{"compound": "single fluorine atom on the (111) face of copper", "method": "RPBE", "remark": "the same calculation in r2SCAN+rVV10 missed its lab check on barriers", "hopping diffusion barrier in the easiest direction [eV]": 0.068}
{"compound": "a single Rh adatom on Rh(111) with a quarter monolayer of I", "method": "r2SCAN+rVV10", "remark": "not checked against measurements; the program warned about an electronic state; the slab's magnetism may be an artefact; the added element's arrangement is assumed", "hopping diffusion barrier in the easiest direction [eV]": 0.363}
{"compound": "single Mo adatom on Mo(110) under 1.5% biaxial tensile strain", "method": "r2SCAN+rVV10", "remark": "not checked against measurements", "hopping diffusion barrier in the easiest direction [eV]": 0.592}
{"compound": "a single Mo adatom on one layer of pseudomorphic Ag on Ru(0001)", "method": "PBEsol", "remark": "not checked against measurements; the added element's arrangement is assumed", "hopping diffusion barrier in the easiest direction [eV]": 0.026}